Calculated properties

We ran DFT (r2SCAN) on vacancy-assisted K migration in tantalum hemicarbide [No. 164] (substituting for Ta, as a complex with a vacant Ta site) and found that its magnetic moment of K (at the transition state) is 0 μB, its relaxation volume (at the transition state) is 5.5 Å³, its shortest K-C distance (at the transition state) is 2.56 Å and its shortest K-Ta distance (at the transition state) is 2.79 Å.